At the r2SCAN meta-GGA level, the (11-20) surface of FePtPdNi [R3m] (5.3 Å film) shows an electron work function of 4.6 eV.

According to PET-MAD-S 1.6 (machine-learned potential), a VTa2NbC4(11-20) slab [R3m] (4.6 Å thick) has a surface energy per unit area of 3.7 J/m^2.

According to r2SCAN+rVV10, Ti3S5Te [P31m] has a computed band gap Eg of 0.0 eV.

According to vdW-DF-cx, LaYMg4Cd2 [P4/mmm] (remark: doubtful: it includes the strain energy of another functional's geometry) has a formation energy per atom of -0.1 eV atom⁻¹.

At the GGA-PBEsol level, V substituting for Sc in YScO2 [R-3m] (1 in 7) shows a highest spin moment of any atom of 1.407 μB.

According to r2SCAN meta-GGA, a neutral Pt-on-Hf antisite defect (Pt_Hf) in MgHfPtPd [F-43m] (32 atoms/cell) has an electronic DOS in a window of about ±0.4 eV centered on the Fermi energy of 0.486 states/eV per atom.

According to r2SCAN+rVV10, a BeCdO2(110) slab [I-42d] (8.2 Å thick) has an ionization potential (IP) of 6.0 eV.

At the GGA-PBEsol level, a neutral Nb interstitial in Nb2F5 [Im-3m] (42-atom cell, Nb-rich) shows a ΔEf of 2.3 eV.

According to GGA-PBEsol, a neutral Se-on-Ag antisite defect (Se_Ag) in a sheet of AgSeO3 (20 atoms/cell) has an electron work function of 5.6 eV.

According to r2SCAN+D3(BJ), the neutral P vacancy (V_P) (site 3 of 8) in ordered In0.375Al0.625P [R3m] (48-atom cell, μi = μi(pure element)) (remark: doubtful: it includes the strain energy of another functional's geometry) has a ΔEf of 3.0 eV.

According to HSE12s, a MnPdGa2(110) slab [P4/mmm] (3.9 Å thick) (remark: doubtful: it includes the strain energy of another functional's geometry) has a surface energy per unit area of 0.7 J/m^2.

According to DFT-LDA, YTaIr2Sb2 [Pmn21] has an effective mass of electrons of 0.71 m_0.

According to r2SCAN+rVV10, the (100) surface of Y2Au2Bi [P4/mbm] (11.8 Å film) has an electron work function of 3.7 eV.

At the SG4 level, Li2SrAsH [Cmcm] shows a formation energy per atom of -0.7 eV atom⁻¹.

At the GGA-PBEsol level, a NbPtGe(11-20) slab [P-6m2] (10.8 Å thick) shows an electron work function of 4.8 eV.

At the DFT-LDA level, C substituting for N (C_N) in Al4NPAs2 [Pmm2] (substitution level 1/4) shows an electronic DOS in a window of about ±0.4 eV centered on the Fermi energy of 0.164 states/eV per atom.

According to r2SCAN meta-GGA, Mo substituting for Cr (Mo_Cr) in CrAl3 [I4/mmm] (substitution level 1/8) has a lattice parameter along the a axis of 3.818 angstrom, a unit-cell edge length c of 8.086 angstrom, an average bond length at the dopant site (12 nearest neighbors) of 2.759 angstrom and a relative change in volume per atom of 0.287 %.

According to WC, Sc6FeZn5 [C2/m] has an electronic DOS in a window of about ±0.4 eV centered on the Fermi energy of 0.721 states/eV per atom.

At the r2SCAN+D3(BJ)-ATM level, a two-dimensional structure of copper(II) tetracyanoborate (CuB2C8N8) [C2/m] (thickness of 2 layers) shows an ionization potential (IP) of 9.2 eV.

According to vdW-DF, TaCo3Al2 [P4/mmm] (remark: doubtful: the average over energy may be far from the value at the Fermi level itself, and can even change the other way) has an electronic DOS in a window of about ±0.4 eV centered on the Fermi energy of 0.575 states/eV per atom.

According to GGA-PBEsol, a PdZn8(100) slab [I4/mmm] (8.1 Å thick) has a computed band gap Eg of 0.0 eV.

According to GGA-PBEsol, Ti4Ir3 [P-1] (remark: without LO-TO splitting) has a highest optical phonon frequency at Γ of 317 cm⁻¹.

According to PET-OMat-S (machine-learned potential), Au2CuAgS8 [P2] has a modulus of rigidity (Hill average) of 18.92 GPa, an isotropic Young's modulus in the Voigt–Reuss–Hill (VRH) scheme of 48.38 GPa, a highest zone-center phonon frequency of the computed cell of 451.3 cm⁻¹, a ν_VRH of 0.279, a polycrystalline P-wave velocity of 3.338 km/s and an isotropic aggregate VS of 1.849 km/s.

According to BEEF-vdW, Al substituting for Sn (Al_Sn) in Ag2CuSnS4 [I-4] (substitution level 1/4) has an energy of substitution of -1.1 eV.

According to r2SCAN meta-GGA, Au substituting for Pt (Au_Pt) in SrPtH4 [Immm] (substitution level 1/6) has a lattice parameter along the a axis of 4.257 angstrom, a cell parameter along the b axis of 4.941 angstrom, a unit-cell edge length c of 7.099 angstrom, an average bond length at the dopant site (4 nearest neighbors) of 1.633 angstrom and a relative change in volume per atom of 0.914 %.

According to HSE06+D3(BJ), Se substituting for O (2-fold site) in CuSiO3 [Pmma] (1 in 18) (remark: not the ground state; doubtful: it includes the strain energy of another functional's geometry) has an energy of substitution of 4.1 eV.

At the SevenNet-l3i5 (machine-learned potential) level, ordered Mg0.8Zn0.2S0.2Te0.4Se0.4 [P1] shows a modulus of rigidity (Hill average) of 15.91 GPa, an isotropic Young's modulus in the Voigt–Reuss–Hill (VRH) scheme of 42.26 GPa, a highest zone-center phonon frequency of the computed cell of 301.2 cm⁻¹, an enthalpy of mixing ΔH_mix from the P1 end members Mg4ZnSSe4 and Mg4ZnSTe4 of 15.03 meV/atom, a ν_VRH of 0.328 and a polycrystalline P-wave velocity of 4.162 km/s.

At the r2SCAN meta-GGA level, MgAg2TiSe4 [I-4] shows a Debye temperature from elastic constants of 170.8 K.

At the SevenNet-0 (machine-learned potential) level, In substituting for Al in UNi4Al [F-43m] (1 in 4) shows an energy of substitution of 0.5 eV.

At the HSE06 hybrid DFT level, a Ga3NPAs(010) slab [Imm2] (3.7 Å thick) shows a computed band gap Eg of 1.4 eV.

At the r2SCAN+SOC level, a neutral Si interstitial in ThSi2 [P6/mmm] (24-atom cell) shows an electronic DOS in a window of about ±0.4 eV centered on the Fermi energy of 0.550 states/eV per atom.

According to GGA-PBEsol, a Zn3Al(11-20) slab [R-3m] (4.2 Å thick) has an electronic DOS in a window of about ±0.2 eV centered on the Fermi energy of 0.335 states/eV per atom.